First-principles data

SnZnTe2, neutral missing Te atom (next to 3 Zn) in a sheet, 36-site supercell by HSE06 hybrid DFT (remark: doubtful) -> E_vac − E_VBM 4.8 eV
monoclinic CuCdAlTe3 (Cm), (010)-oriented surface, 6.5-Å-thick slab by HSE06 hybrid DFT -> E_vac − E_VBM 5.5 eV